Formula & System & Theory & Remark & Stable charge with the Fermi level at the VBM of Al0.25Ga0.75N [e] & Stable charge with the Fermi level at the CBM of Al0.25Ga0.75N [e] \\
\hline
an O vacancy near the interface of SiO2 on the polar faces of Al0.25Ga0.75N & 2.7 Å into the amorphous SiO2 from interface 2, the N face, (000-1), of Al0.25Ga0.75N against SiO2, at a site bonded to 2 Si & HISS & one site in one model; shallow levels aren't counted; includes a wider rearrangement of the stack & 2 & 0.00 \\
an O vacancy with added N near the interface of Al2O3 on Al0.25Ga0.75N(0001) & 0.8 Å into the amorphous Al2O3 from interface 1, the Ga face, (0001), of Al0.25Ga0.75N against Al2O3 & DFT-HSE06 & one site in one model; shallow levels aren't counted & 3 & -1 \\